{"formula": "Ruddlesden-Popper Ba₂SnO₄", "case": "(001) biaxial strain, ε = +1.6%", "xc": "r²SCAN", "remark": "without LO-TO splitting", "highest-frequency Γ mode without LO–TO splitting [1/cm]": 548}
{"formula": "AlBr₂", "sg": "C2/m", "xc": "rVV10", "remark": "doubtful: it relaxed to a cell whose proportions differ from the given one's by over 8%", "average volume per atom [Å^3/atom]": 32.1}
{"formula": "ordered Cd₀.₅Hg₀.₅S₀.₅Te₀.₅", "sg": "Pmm2", "case": "+1.6% biaxial (001) strain at constant perpendicular cell length", "xc": "PBEsol", "elastic strain energy [meV/atom]": 4.923, "direction-averaged in-plane stress σip (positive for tension) [GPa]": 1.620}
{"formula": "Ti₃Ta₂NbMn₃Ru₃", "sg": "Cmm2", "xc": "vdW-DF3-opt1", "calculated bandgap energy [eV]": 0.00}